A neutral barium-site vacancy (V_Ba) (site 2 of 2) in Ba₃ZrSn₂O₉ (space group P-3m1) (45-atom supercell) was studied in AM05 (remark: doubtful: the moment doesn't fit the electron count, so bands are partly filled on this k-mesh), where its net spin moment of the cell equals 1.642 μB and its largest spin moment on one atom equals 0.075 μB.

Cadmium substituting for bismuth (Cd_Bi) (site 1 of 2) in ScBi₂AlO₆ (space group R3) (25% Cd-doped) was studied in LDA, where its net spin moment of the cell equals 0.935 μB and its largest spin moment on one atom equals 0.121 μB.

Within BLYP, a neutral zinc-site vacancy (V_Zn) (site 1 of 2) in MgZn₂O₃ (space group P6₃mc) (48-atom supercell) is found to have a net spin moment of the cell of 1.96 μB and a largest spin moment on one atom of 0.458 μB.

A neutral Ag vacancy (site 2 of 2) in Ag2InGaS4 (space group I-4) (32-atom cell) was studied in PBE, where its net spin moment of the cell equals 0.900 μB and its largest spin moment on one atom equals 0.040 μB.

A neutral carbon-site vacancy (V_C) (site 4 of 4) in tin monocarbide (space group P6₃mc) (48-atom supercell) was studied in PBEsol (remark: doubtful), where its net spin moment of the cell equals 0.246 μB and its largest spin moment on one atom equals 0.021 μB.

A neutral Zn vacancy in smithsonite (ZnCO3) (space group R-3c) (40-atom cell) was studied in PBEsol+D3(BJ), where its net spin moment of the cell equals 1.941 μB and its largest spin moment on one atom equals 0.113 μB.

Within PBEsol, titanium substituting for niobium (Ti_Nb) in Li₂TaNbO₆ (space group R3) (sublattice concentration 1/4) is found to have a net spin moment of the cell of 0.999 μB and a largest spin moment on one atom of 0.101 μB.

Boron substituting for silicon (B_Si) (site 2 of 2) in GeSi₂N₄ (space group Cc) (sublattice concentration 1/8) was studied in TASK (remark: doubtful), where its net spin moment of the cell equals 0.999 μB.

Within PBE, aluminum substituting for germanium (Al_Ge) (next to 2 S and 1 Se) in a sheet of ordered GeS₀.₅Se₀.₅ (12.5% Al-doped) (remark: doubtful: the moment doesn't fit the electron count, so bands are partly filled on this k-mesh) is found to have a net spin moment of the cell of 0.555 μB and a largest spin moment on one atom of 0.130 μB.

Within r2SCAN, aluminum substituting for germanium (Al_Ge) (site 5 of 5) in ordered Si₀.₅Ge₂.₅N₄ (space group Pm) (sublattice concentration 1/10) (remark: doubtful) is found to have a net spin moment of the cell of 0.458 μB and a largest spin moment on one atom of 0.227 μB.

Within PBEsol, zinc substituting for scandium (Zn_Sc) in a sheet of BiScSTe₂ (25% Zn-doped) (remark: doubtful: the moment doesn't fit the electron count, so bands are partly filled on this k-mesh) is found to have a net spin moment of the cell of 0.556 μB and a largest spin moment on one atom of 0.057 μB.

The neutral hydrogen interstitial (Hᵢ) in ordered Al₀.₅Ga₀.₅N (space group Cm) ((11-20)-oriented, in-plane biaxial strain of -1%, supercell size 32 atoms) was studied in AM05, where its net spin moment of the cell equals 0.968 μB and its largest spin moment on one atom equals 0.345 μB.

Zinc substituting for silver (Zn_Ag) (site 2 of 3) in NaAgCl₂ (space group P3m1) (sublattice concentration 1/9) was studied in PBEsol (remark: doubtful: the moment doesn't fit the electron count, so bands are partly filled on this k-mesh), where its net spin moment of the cell equals 0.778 μB and its largest spin moment on one atom equals 0.279 μB.

Nitrogen substituting for oxygen (N_O) (site 2 of 2) in layered Li₂MnO₃ (space group C2/m) (sublattice concentration 1/18) was studied in PBEsol, where its net spin moment of the cell equals 1 μB and its largest spin moment on one atom equals 2.325 μB.

Indium substituting for silicon (In_Si) (site 2 of 2) in SnGe₂Si₃N₈ (space group C2) (sublattice concentration 1/6) was studied in mBJ, where its net spin moment of the cell equals 1 μB and its largest spin moment on one atom equals 0.501 μB.

Within PBE, aluminum substituting for carbon (Al_C) in CsCNS (space group Pnma) (sublattice concentration 1/8) is found to have a net spin moment of the cell of 1 μB and a largest spin moment on one atom of 0.555 μB.

A neutral Si vacancy (site 2 of 4) in SnSi4C5 (space group R3m) (30-atom cell) was studied in r2SCAN (remark: doubtful: the moment doesn't fit the electron count, so bands are partly filled on this k-mesh), where its net spin moment of the cell equals 3.726 μB and its largest spin moment on one atom equals 0.487 μB.

A neutral phosphorus interstitial (Pᵢ) in Ga₃AlP₂As₂ (space group R3m) (32-atom supercell) was studied in PBE (remark: doubtful: the moment doesn't fit the electron count, so bands are partly filled on this k-mesh), where its net spin moment of the cell equals 0.633 μB and its largest spin moment on one atom equals 0.146 μB.

Within PBE, iron substituting for copper (Fe_Cu) in Ba₂CuO₂Te (space group P4/mmm) (sublattice concentration 1/4) is found to have a net spin moment of the cell of 3.683 μB and a largest spin moment on one atom of 2.744 μB.

Within r2SCAN, a neutral phosphorus-site vacancy (V_P) (site 2 of 3) in Ga₅P₃AsSb (space group Cm) (30-atom supercell) (remark: doubtful) is found to have a net spin moment of the cell of 1.001 μB and a largest spin moment on one atom of 0.136 μB.

Within WC, oxygen substituting for fluorine (O_F) in chromous fluoride (space group P2₁/c) (-1.2% equibiaxial strain parallel to (100), O doping level 12.5%) is found to have a net spin moment of the cell of 15 μB and a largest spin moment on one atom of 2.942 μB.

Bismuth substituting for tellurium (Bi_Te) (3-fold site) in a sheet of GeSb₂Se₂Te₂ (sublattice concentration 1/8) was studied in PBEsol (remark: doubtful: the moment doesn't fit the electron count, so bands are partly filled on this k-mesh), where its net spin moment of the cell equals 0.782 μB and its largest spin moment on one atom equals 0.110 μB.

A neutral Co vacancy (next to 8 Co and 4 Ta) in TaWCo6 (space group P4/mmm) (under -3.6% of biaxial strain in the (001) plane, 32-atom cell) was studied in PBEsol (remark: doubtful), where its net spin moment of the cell equals 3.718 μB.

Within LDA, a neutral indium-site vacancy (V_In) in calcite-type indium(III) borate (space group R-3c) (40-atom supercell) is found to have a net spin moment of the cell of 3 μB and a largest spin moment on one atom of 0.181 μB.

Pb substituting for Sb in half-Heusler ZrCoSb (space group F-43m) (1 in 8) was studied in AM05 (remark: doubtful), where its net spin moment of the cell equals 0.233 μB and its largest spin moment on one atom equals 0.024 μB.

Within RPBE, Bi substituting for Ti (site 2 of 2) in BaSrTi2O6 (space group R3m) (12.5% Bi) (remark: doubtful) is found to have a net spin moment of the cell of 0.407 μB and a largest spin moment on one atom of 0.082 μB.

Within r2SCAN, a neutral titanium-site vacancy (V_Ti) in lanthanum dititanate pyrochlore (44-atom supercell) is found to have a net spin moment of the cell of 4 μB and a largest spin moment on one atom of 0.636 μB.

Within PBE, phosphorus substituting for oxygen (P_O) (site 3 of 8) in Y₂TaNbO₈ (space group P1) (sublattice concentration 1/16) is found to have a net spin moment of the cell of 1 μB and a largest spin moment on one atom of 0.486 μB.

Indium substituting for tin (In_Sn) (next to 6 S) in ordered SnS₁.₇₅Te₀.₂₅ (space group R3m) (sublattice concentration 1/8) was studied in revPBE+D3(BJ) (remark: doubtful), where its net spin moment of the cell equals 0.000 μB and its largest spin moment on one atom equals 0.000 μB.

A neutral cesium-site vacancy (V_Cs) (next to 2 Br, 4 Cl, 4 Cs, 2 I and 2 Rb) in Cs₃Rb₃Cl₃IBr₂ (space group Cmm2) (36-atom supercell) was studied in PBEsol, where its net spin moment of the cell equals 1 μB and its largest spin moment on one atom equals 0.168 μB.

Within PBEsol, germanium substituting for aluminum (Ge_Al) in GaAlO₃ (space group R3c) (25% Ge-doped) (remark: doubtful: the moment doesn't fit the electron count, so bands are partly filled on this k-mesh) is found to have a net spin moment of the cell of 0.611 μB and a largest spin moment on one atom of 0.214 μB.

A neutral tin-site vacancy (V_Sn) in SnPtS₂Se₂ (space group P2/m) (24-atom supercell) was studied in PBE (remark: doubtful: the moment doesn't fit the electron count, so bands are partly filled on this k-mesh), where its net spin moment of the cell equals 0.852 μB and its largest spin moment on one atom equals 0.090 μB.